Computed values

We ran PET-OMAD, anharmonic (SCPH), static frequency at 300 K, on a structure that the potential relaxed and DFT didn't on Sr3CaS4 (space group Cmmm) (temperature: 300) and found that its static-limit frequency of the softest q = 0 optical phonon at 300 K from SCPH with a machine-learned force field is 86 cm^-1.